DFT results

1. SrMg2PAs (P3m1), on the lattice of CaMg2PAs: GW (G0W0@HSE06) computed band gap 2.2 eV
2. SrMgAl4 (P6/mmm): rVV10 density of states within about 0.2 eV of the Fermi level 0.517 states/eV per atom
3. GeSiC2 (R3m): mBEEF computed smallest direct gap 2.554 eV
4. orthorhombic V2W2CN3 (#25): SOGGA volume 9 Å³/atom
5. tetragonal CsCd4P2As (#123): HSE06 computed smallest direct gap 1.089 eV
6. monoclinic CsI2 (#12): PBEsol static dielectric constant 11
7. rhombohedral V4Nb (#166), pressurized to 12 GPa: r2SCAN lowest optical phonon at the zone centre (negative if imaginary) 176.8 cm⁻¹
8. tetragonal SrCa2LaNi (#123): r2SCAN volume 36 Å³/atom
9. monoclinic In4As2NP (#8), +1% strain applied along the [001] axis: PBEsol computed band gap 0.0 eV
10. rhombohedral GaAlN2 (#160), pressurized to 6 GPa: HSE06 computed smallest direct gap 4.294 eV
11. tetragonal Zr4Ag3In (#123): SevenNet-0 (machine-learned potential) bulk modulus 106 GPa
12. cubic CaLiScIn (#216), in the CaMgScIn lattice: HSE06 (remark: without LO-TO splitting) highest zone-center phonon 270 cm-1
13. tetragonal Nb2RuNiSn2 (#122): PBEsol (remark: doubtful: the gap is so narrow that the bands may be inverted) hole mass (harmonic mean over directions) 0.434 m_e
14. monoclinic PZT 50/50 (Pb2ZrTiO6) (#6): r2SCAN static dielectric constant 41 [experimental value: PbZr0.5Ti0.5O3 (alloy): static permittivity = 1800]
15. orthorhombic HfCuAl (#71), in the HfCuZn lattice: r2SCAN+SOC density of states within about 0.2 eV of the Fermi level 0.691 states/eV per atom
16. orthorhombic Y2Ir2Ag (#71): HSE06 formation energy -0.7 eV/atom